Relaxed structures from a DFT study of Sc on Hf's site next to Ta on Hf's site in HfZrO4 (Pc)

They can include metastable forms and reference structures, such as a clean host or a free molecule. Learned potentials proposed many of the starting structures, and made any amorphous part.

A periodic cell (Hf22O96ScTaZr24, charge -1, net moment 1 μB), relaxed in DD-r2SCAN (20.5% exact exchange):
144
Lattice="-5.2573 -10.0683 5.0593 -5.2122 5.0342 -10.1186 5.2723 -5.0342 -10.1186" pbc="T T T"
Zr -0.114 -1.201 -17.676
O -1.4 -4.935 -16.451
O -1.355 0.205 -16.428
O -0.695 -2.178 -15.911
Ta -2.372 -6.195 -15.151
Hf -2.387 -1.183 -15.177
Sc 0.224 -3.85 -15.148
O -3.805 -5.263 -13.902
O -1.209 -4.824 -13.901
O -3.791 -0.186 -13.92
O -1.164 0.189 -13.917
O -1.914 -7.17 -13.413
O -4.513 -2.883 -13.369
O -4.523 -7.919 -13.346
O 0.739 -2.865 -13.311
O -1.904 -2.145 -13.349
Zr -0.12 -6.176 -12.672
Zr -2.737 -3.87 -12.663
Zr -2.744 -8.89 -12.64
Zr -5.362 -6.212 -12.638
Zr 2.484 -3.854 -12.648
Zr -0.119 -1.19 -12.642
Zr -2.742 1.173 -12.65
O -3.991 -10.24 -11.376
O -1.376 -9.886 -11.372
O -3.985 -5.216 -11.369
O 1.249 -5.223 -11.369
O -1.362 -4.84 -11.368
O 3.875 -4.843 -11.373
O -3.988 -0.187 -11.382
O -1.37 0.193 -11.371
O -0.696 -7.221 -10.851
O -3.308 -7.877 -10.83
O -5.925 -7.206 -10.811
O -3.301 -2.853 -10.819
O 1.944 -2.864 -10.797
O -5.922 -2.179 -10.835
O -0.678 -2.17 -10.807
O -3.309 2.185 -10.839
Hf -2.427 -11.253 -10.115
Hf -5.041 -8.896 -10.115
Hf 0.198 -8.891 -10.115
Hf -2.413 -6.199 -10.116
Hf 2.827 -6.201 -10.114
Hf -5.035 -3.856 -10.109
Hf 0.203 -3.862 -10.111
Hf -2.42 -1.169 -10.113
Hf -5.04 1.17 -10.123
O -3.799 -10.252 -8.858
O -1.174 -9.88 -8.851
O -3.797 -5.222 -8.852
O 1.441 -5.222 -8.854
O -6.416 -4.852 -8.853
O -1.177 -4.851 -8.852
O 4.064 -4.853 -8.852
O -3.806 -0.182 -8.867
O -6.418 0.193 -8.857
O -1.179 0.183 -8.853
O -1.904 -12.229 -8.302
O -4.527 -7.908 -8.301
O 0.709 -7.908 -8.306
O -7.151 -7.197 -8.302
O -1.907 -7.199 -8.309
O 3.326 -7.202 -8.313
O -4.53 -2.877 -8.294
O 0.707 -2.876 -8.293
O -7.143 -2.173 -8.336
O -1.913 -2.16 -8.299
O -4.526 2.171 -8.332
Zr -0.127 -11.248 -7.578
Zr -2.753 -8.894 -7.584
Zr 2.494 -8.901 -7.565
Zr -5.378 -6.215 -7.582
Zr -0.13 -6.218 -7.578
Zr -2.759 -3.853 -7.577
Zr 2.486 -3.857 -7.583
Zr -7.993 -3.835 -7.568
Zr -5.372 -1.163 -7.567
Zr -0.14 -1.177 -7.578
Zr -2.778 1.179 -7.561
O -4 -10.259 -6.313
O 1.239 -10.264 -6.302
O -1.381 -9.882 -6.312
O -9.249 -5.21 -6.307
O -4.005 -5.227 -6.312
O 1.239 -5.22 -6.315
O -6.627 -4.86 -6.311
O -1.384 -4.852 -6.313
O -3.98 -0.212 -6.326
O -1.371 0.196 -6.312
O -0.704 -12.246 -5.758
O -3.321 -7.891 -5.765
O 1.909 -7.889 -5.767
O -5.939 -7.217 -5.762
O -0.703 -7.222 -5.765
O -3.324 -2.863 -5.754
O -8.572 -2.817 -5.788
O 1.92 -2.849 -5.762
O -5.967 -2.203 -5.776
O -0.709 -2.18 -5.767
O -3.317 2.202 -5.794
Hf -2.434 -11.241 -5.053
Hf -5.059 -8.904 -5.054
Hf 0.193 -8.913 -5.057
Hf -2.435 -6.207 -5.054
Hf -5.06 -3.867 -5.053
Hf 0.186 -3.86 -5.057
Hf -2.456 -1.152 -5.061
Hf 0.191 -13.925 -5.048
Hf -7.68 -6.21 -5.05
O -3.818 -10.257 -3.794
O -1.201 -9.88 -3.794
O -9.046 -5.211 -3.794
O -3.818 -5.223 -3.794
O -6.439 -4.842 -3.791
O -1.197 -4.848 -3.799
O -3.82 -0.201 -3.782
O -1.2 0.188 -3.8
O -1.926 -12.226 -3.236
O -4.542 -7.908 -3.246
O -7.16 -7.198 -3.248
O -1.923 -7.195 -3.246
O -4.562 -2.87 -3.246
O 0.695 -2.868 -3.249
O -1.927 -2.16 -3.243
Zr -2.771 -8.891 -2.524
Zr -5.396 -6.216 -2.52
Zr -0.147 -6.215 -2.532
Zr -2.779 -3.846 -2.524
Zr -0.154 -1.171 -2.524
O -4.014 -10.256 -1.252
O -1.396 -9.876 -1.251
O -4.024 -5.216 -1.252
O -1.398 -4.846 -1.261
O -3.336 -7.883 -0.716
O -5.948 -7.21 -0.703
O -3.338 -2.852 -0.707
O -0.718 -2.181 -0.716
Hf -2.448 -11.233 0.011
Hf -5.068 -8.898 0.005
Hf -2.446 -6.202 0.003
O -3.829 -10.249 1.27
O -3.824 -5.22 1.268
O -4.56 -7.902 1.805

A periodic cell (Hf22O96ScTaZr24, charge +1, net moment 1 μB), relaxed in r2SCAN:
144
Lattice="-5.2808 -10.1022 5.078 -5.2348 5.0511 -10.1561 5.2962 -5.0511 -10.1561" pbc="T T T"
Zr -0.086 -1.173 -17.794
O -1.335 -4.845 -16.466
O -1.363 0.128 -16.485
O -0.636 -2.292 -15.894
Hf -2.408 -6.207 -15.228
Ta 0.239 -3.88 -15.238
Hf -2.435 -1.178 -15.213
O -3.766 -5.228 -13.97
O -1.106 -4.815 -14.011
O -3.799 -0.195 -13.966
O -1.164 0.186 -13.968
O 0.701 -2.888 -13.502
O -4.523 -7.927 -13.419
O -1.888 -7.192 -13.424
O -4.541 -2.883 -13.412
O -1.916 -2.15 -13.398
Zr -2.746 -8.905 -12.688
Zr -5.387 -6.24 -12.692
Zr -0.09 -6.231 -12.703
Zr 2.527 -3.874 -12.703
Zr -2.752 -3.848 -12.677
Zr -0.116 -1.176 -12.693
Zr -2.754 1.187 -12.692
O -4.01 -10.31 -11.407
O -1.378 -9.906 -11.408
O -4.013 -5.244 -11.418
O 1.268 -5.237 -11.418
O -1.37 -4.867 -11.438
O 3.889 -4.853 -11.402
O -4.006 -0.189 -11.406
O -1.368 0.193 -11.42
O -3.326 -7.915 -10.872
O -5.976 -7.269 -10.883
O -0.682 -7.24 -10.874
O -3.327 -2.865 -10.863
O 1.931 -2.841 -10.903
O -5.958 -2.192 -10.853
O -0.693 -2.198 -10.889
O -3.317 2.189 -10.866
Hf -5.063 -8.935 -10.153
Hf 0.205 -8.926 -10.155
Hf -2.419 -6.232 -10.174
Hf -5.068 -3.886 -10.16
Hf 0.214 -3.869 -10.16
Hf -2.425 -1.17 -10.169
Hf -2.423 -11.263 -10.14
Hf 2.843 -6.222 -10.149
Hf -5.057 1.179 -10.147
O -3.815 -10.287 -8.884
O -1.183 -9.911 -8.888
O -3.811 -5.247 -8.902
O 1.459 -5.235 -8.887
O -6.445 -4.862 -8.882
O -1.179 -4.863 -8.905
O 4.097 -4.853 -8.885
O -3.806 -0.2 -8.872
O -6.447 0.199 -8.88
O -1.188 0.186 -8.898
O -1.908 -2.182 -8.374
O -1.931 -12.255 -8.32
O -4.555 -7.932 -8.345
O 0.717 -7.933 -8.331
O -7.181 -7.218 -8.335
O -1.918 -7.216 -8.347
O 3.355 -7.207 -8.31
O -4.54 -2.885 -8.338
O 0.723 -2.878 -8.35
O -7.176 -2.155 -8.316
O -4.54 2.174 -8.334
Zr -2.753 -3.883 -7.669
Zr -0.13 -11.282 -7.612
Zr -2.765 -8.914 -7.611
Zr 2.498 -8.914 -7.614
Zr -5.397 -6.237 -7.607
Zr -0.136 -6.237 -7.616
Zr -8.033 -3.871 -7.617
Zr 2.497 -3.869 -7.606
Zr -5.39 -1.176 -7.636
Zr -0.154 -1.181 -7.612
Zr -2.752 1.175 -7.6
O -4.025 -10.284 -6.335
O 1.254 -10.288 -6.332
O -1.389 -9.907 -6.33
O -9.284 -5.228 -6.328
O -4.018 -5.214 -6.338
O 1.227 -5.24 -6.33
O -6.657 -4.862 -6.323
O -1.417 -4.857 -6.337
O -4.108 -0.083 -6.327
O -1.368 0.218 -6.343
O -0.69 -12.286 -5.781
O -3.343 -7.901 -5.794
O 1.938 -7.91 -5.783
O -5.967 -7.233 -5.775
O -0.701 -7.239 -5.787
O 1.905 -2.858 -5.785
O -8.561 -2.849 -5.777
O -3.369 -2.775 -5.832
O -5.889 -2.202 -5.79
O -0.766 -2.24 -5.817
O -3.364 2.163 -5.717
Hf 0.194 -13.972 -5.078
Hf -2.444 -11.275 -5.079
Hf -5.075 -8.928 -5.075
Hf 0.19 -8.926 -5.074
Hf -7.717 -6.232 -5.071
Hf -2.443 -6.231 -5.073
Hf 0.176 -3.887 -5.07
Hf -5.095 -3.933 -5.049
Sc -2.392 -1.094 -5.01
O -3.827 -10.287 -3.812
O -1.185 -9.919 -3.807
O -9.093 -5.235 -3.803
O -3.827 -5.237 -3.814
O -6.466 -4.868 -3.798
O -1.198 -4.866 -3.805
O -3.858 -0.14 -3.832
O -1.183 0.219 -3.785
O -1.935 -12.278 -3.269
O -4.572 -7.937 -3.253
O -1.937 -7.224 -3.257
O -4.565 -2.891 -3.256
O 0.699 -2.884 -3.264
O -7.21 -7.217 -3.238
O -1.927 -2.157 -3.204
Zr -2.785 -8.924 -2.531
Zr -5.414 -6.244 -2.515
Zr -0.157 -6.236 -2.524
Zr -2.773 -3.851 -2.524
Zr -0.157 -1.184 -2.529
O -4.042 -10.309 -1.25
O -1.409 -9.92 -1.251
O -4.04 -5.24 -1.251
O -1.404 -4.862 -1.246
O -3.357 -7.912 -0.706
O -5.998 -7.236 -0.693
O -3.346 -2.86 -0.689
O -0.705 -2.179 -0.677
Hf -2.465 -11.276 0.006
Hf -5.097 -8.936 0
Hf -2.465 -6.224 0.006
O -3.846 -10.292 1.269
O -3.844 -5.235 1.271
O -4.573 -7.927 1.827

A periodic cell (Hf22O96ScTaZr24), relaxed in r2SCAN:
144
Lattice="-5.2808 -10.1022 5.078 -5.2348 5.0511 -10.1561 5.2962 -5.0511 -10.1561" pbc="T T T"
Zr -0.083 -1.174 -17.792
O -1.35 -4.823 -16.46
O -1.352 0.127 -16.485
O -0.634 -2.286 -15.889
Hf -2.418 -6.224 -15.239
Ta 0.231 -3.889 -15.241
Hf -2.433 -1.175 -15.213
O -3.78 -5.227 -13.963
O -1.118 -4.811 -14.009
O -3.792 -0.196 -13.961
O -1.158 0.185 -13.967
O 0.699 -2.898 -13.499
O -4.527 -7.932 -13.416
O -1.902 -7.184 -13.414
O -4.544 -2.88 -13.416
O -1.915 -2.153 -13.399
Zr -2.741 -8.906 -12.693
Zr -5.384 -6.235 -12.693
Zr -0.1 -6.225 -12.706
Zr -2.758 -3.852 -12.681
Zr 2.524 -3.894 -12.723
Zr -0.116 -1.183 -12.692
Zr -2.753 1.189 -12.688
O -4.003 -10.309 -11.409
O -1.376 -9.907 -11.41
O -4.009 -5.244 -11.411
O 1.268 -5.242 -11.424
O -1.372 -4.862 -11.435
O 3.887 -4.857 -11.404
O -4.01 -0.187 -11.402
O -1.372 0.186 -11.418
O -3.316 -7.916 -10.863
O -5.958 -7.261 -10.878
O -0.681 -7.237 -10.872
O -3.33 -2.857 -10.873
O 1.931 -2.847 -10.909
O -5.964 -2.196 -10.861
O -0.692 -2.2 -10.883
O -3.316 2.19 -10.86
Hf -5.055 -8.932 -10.152
Hf 0.203 -8.923 -10.154
Hf -2.421 -6.219 -10.156
Hf 2.844 -6.228 -10.151
Hf -5.063 -3.882 -10.154
Hf 0.214 -3.874 -10.156
Hf -2.426 -1.172 -10.159
Hf -2.421 -11.27 -10.144
Hf -5.055 1.177 -10.138
O -3.813 -10.292 -8.883
O -1.183 -9.918 -8.889
O -3.81 -5.235 -8.885
O 1.464 -5.24 -8.89
O -6.45 -4.863 -8.89
O -1.169 -4.869 -8.9
O 4.095 -4.858 -8.883
O -3.803 -0.198 -8.867
O -6.446 0.19 -8.874
O -1.186 0.189 -8.895
O -4.563 -2.88 -8.352
O 0.73 -2.882 -8.351
O -1.912 -2.178 -8.367
O -1.934 -12.265 -8.326
O -4.553 -7.934 -8.341
O 0.714 -7.935 -8.331
O -7.182 -7.218 -8.335
O -1.918 -7.223 -8.344
O 3.355 -7.211 -8.309
O -7.195 -2.158 -8.323
O -4.543 2.174 -8.329
Zr -0.135 -11.291 -7.612
Zr -2.766 -8.916 -7.608
Zr 2.494 -8.915 -7.616
Zr -5.396 -6.23 -7.611
Zr -0.138 -6.229 -7.614
Zr -8.039 -3.874 -7.618
Zr 2.503 -3.872 -7.604
Zr -2.773 -3.846 -7.592
Zr -5.404 -1.191 -7.61
Zr -0.153 -1.19 -7.596
Zr -2.749 1.17 -7.594
O -4.03 -10.288 -6.335
O 1.246 -10.289 -6.335
O -1.395 -9.916 -6.332
O -4.026 -5.251 -6.329
O -9.286 -5.236 -6.332
O 1.236 -5.24 -6.331
O -6.654 -4.856 -6.335
O -1.398 -4.876 -6.336
O -4.126 -0.078 -6.333
O -1.386 0.198 -6.341
O -0.702 -12.289 -5.78
O -3.338 -7.913 -5.786
O 1.935 -7.906 -5.782
O -5.971 -7.241 -5.78
O -0.706 -7.248 -5.788
O -8.604 -2.854 -5.786
O 1.946 -2.877 -5.78
O -3.368 -2.847 -5.826
O -5.98 -2.176 -5.784
O -0.691 -2.218 -5.817
O -3.37 2.163 -5.717
Hf 0.189 -13.976 -5.081
Hf -2.451 -11.282 -5.079
Hf -5.077 -8.929 -5.072
Hf 0.186 -8.928 -5.074
Hf -7.705 -6.221 -5.075
Hf -2.447 -6.227 -5.073
Hf -5.058 -3.862 -5.084
Hf 0.179 -3.869 -5.078
Sc -2.415 -1.206 -5.04
O -3.826 -10.286 -3.811
O -1.189 -9.917 -3.81
O -9.096 -5.237 -3.806
O -3.83 -5.235 -3.811
O -6.466 -4.853 -3.808
O -1.194 -4.864 -3.807
O -3.865 -0.156 -3.847
O -1.191 0.202 -3.789
O -1.932 -12.278 -3.266
O -4.573 -7.932 -3.256
O -1.939 -7.219 -3.253
O -4.566 -2.881 -3.256
O 0.702 -2.887 -3.259
O -7.212 -7.214 -3.241
O -1.924 -2.17 -3.199
Zr -2.788 -8.921 -2.53
Zr -5.418 -6.228 -2.535
Zr -0.156 -6.232 -2.526
Zr -2.776 -3.864 -2.53
Zr -0.16 -1.185 -2.537
O -4.035 -10.302 -1.254
O -1.406 -9.922 -1.256
O -4.045 -5.241 -1.252
O -1.407 -4.862 -1.245
O -3.364 -7.914 -0.705
O -6.005 -7.245 -0.705
O -3.345 -2.866 -0.687
O -0.704 -2.181 -0.672
Hf -2.462 -11.28 0.001
Hf -5.115 -8.949 -0.004
Hf -2.468 -6.23 0.004
O -3.848 -10.297 1.265
O -3.847 -5.239 1.27
O -4.588 -7.935 1.821

A periodic cell (Hf22O96ScTaZr24, charge -1, net moment 1 μB), relaxed in r2SCAN:
144
Lattice="-5.2808 -10.1022 5.078 -5.2348 5.0511 -10.1561 5.2962 -5.0511 -10.1561" pbc="T T T"
Zr -0.112 -1.206 -17.744
O -1.409 -4.955 -16.504
O -1.364 0.206 -16.486
O -0.698 -2.189 -15.969
Ta -2.382 -6.214 -15.21
Sc 0.231 -3.862 -15.207
Hf -2.396 -1.187 -15.235
O -3.817 -5.293 -13.955
O -1.214 -4.834 -13.952
O -3.803 -0.189 -13.971
O -1.164 0.193 -13.969
O -1.925 -7.195 -13.473
O -4.546 -7.948 -13.395
O -4.536 -2.896 -13.422
O 0.74 -2.877 -13.361
O -1.916 -2.149 -13.4
Zr -2.755 -8.921 -12.688
Zr -5.387 -6.234 -12.685
Zr -0.12 -6.197 -12.724
Zr -2.749 -3.885 -12.716
Zr 2.497 -3.867 -12.698
Zr -0.119 -1.194 -12.692
Zr -2.753 1.177 -12.699
O -4.012 -10.275 -11.415
O -1.385 -9.919 -11.411
O -4.006 -5.234 -11.408
O 1.252 -5.242 -11.409
O -1.37 -4.855 -11.407
O 3.89 -4.858 -11.411
O -4.009 -0.188 -11.421
O -1.379 0.195 -11.41
O -3.323 -7.9 -10.87
O -0.7 -7.249 -10.893
O -3.316 -2.859 -10.859
O -5.948 -2.189 -10.873
O -3.324 2.197 -10.878
O -5.953 -7.233 -10.848
O 1.953 -2.871 -10.835
O -0.681 -2.181 -10.845
Hf -2.435 -11.291 -10.155
Hf -5.062 -8.925 -10.155
Hf 0.2 -8.92 -10.156
Hf -2.421 -6.22 -10.156
Hf 2.841 -6.222 -10.155
Hf 0.205 -3.875 -10.153
Hf -2.429 -1.173 -10.154
Hf -5.061 1.174 -10.163
Hf -5.055 -3.869 -10.149
O -3.811 -10.289 -8.891
O -1.174 -9.909 -8.885
O -3.808 -5.242 -8.885
O 1.452 -5.242 -8.887
O -6.44 -4.865 -8.886
O -1.177 -4.864 -8.884
O 4.088 -4.868 -8.885
O -3.817 -0.185 -8.901
O -6.441 0.199 -8.887
O -1.179 0.186 -8.885
O -7.177 -2.177 -8.367
O -4.55 2.176 -8.363
O -1.916 -12.267 -8.333
O -4.55 -7.937 -8.333
O 0.709 -7.936 -8.338
O -7.186 -7.219 -8.332
O -1.918 -7.221 -8.342
O 3.337 -7.223 -8.344
O -4.553 -2.89 -8.324
O 0.707 -2.889 -8.324
O -1.925 -2.165 -8.33
Zr -0.126 -11.284 -7.611
Zr -2.764 -8.924 -7.616
Zr 2.506 -8.929 -7.597
Zr -5.4 -6.235 -7.613
Zr -0.13 -6.238 -7.609
Zr -2.77 -3.866 -7.608
Zr 2.498 -3.871 -7.613
Zr -8.026 -3.845 -7.597
Zr -5.394 -1.167 -7.598
Zr -0.138 -1.182 -7.609
Zr -2.788 1.182 -7.593
O -4.02 -10.295 -6.333
O 1.245 -10.305 -6.317
O -1.388 -9.915 -6.333
O -9.293 -5.223 -6.324
O -4.025 -5.245 -6.331
O 1.242 -5.238 -6.335
O -6.656 -4.875 -6.331
O -1.393 -4.868 -6.333
O -4 -0.212 -6.346
O -1.38 0.197 -6.332
O -0.706 -12.291 -5.777
O -3.335 -7.915 -5.784
O 1.918 -7.914 -5.786
O -0.706 -7.25 -5.785
O -5.965 -7.245 -5.782
O -3.341 -2.869 -5.774
O 1.928 -2.855 -5.781
O -8.603 -2.816 -5.801
O -5.996 -2.209 -5.791
O -0.713 -2.19 -5.787
O -3.331 2.213 -5.815
Hf 0.193 -13.971 -5.066
Hf -2.443 -11.279 -5.074
Hf -5.08 -8.934 -5.076
Hf 0.194 -8.942 -5.079
Hf -7.711 -6.231 -5.071
Hf -2.444 -6.228 -5.075
Hf -5.081 -3.88 -5.074
Hf 0.188 -3.872 -5.077
Hf -2.465 -1.155 -5.083
O -3.83 -10.295 -3.807
O -1.201 -9.911 -3.807
O -9.08 -5.232 -3.806
O -3.83 -5.243 -3.807
O -6.462 -4.856 -3.804
O -1.197 -4.862 -3.812
O -3.832 -0.204 -3.796
O -1.201 0.192 -3.813
O -4.566 -7.937 -3.26
O -7.195 -7.221 -3.261
O -1.935 -7.218 -3.259
O -4.585 -2.883 -3.259
O 0.694 -2.88 -3.261
O -1.939 -2.165 -3.255
O -1.938 -12.267 -3.249
Zr -2.782 -8.921 -2.536
Zr -5.418 -6.238 -2.532
Zr -0.145 -6.237 -2.544
Zr -2.79 -3.858 -2.536
Zr -0.153 -1.174 -2.535
O -4.035 -10.291 -1.252
O -1.406 -9.909 -1.252
O -4.046 -5.234 -1.253
O -1.408 -4.862 -1.261
O -3.351 -7.905 -0.718
O -5.975 -7.238 -0.704
O -3.353 -2.858 -0.707
O -0.721 -2.19 -0.716
Hf -2.459 -11.27 0.01
Hf -5.089 -8.927 0.003
Hf -2.455 -6.223 0
O -3.843 -10.287 1.277
O -3.836 -5.24 1.273
O -4.584 -7.929 1.811
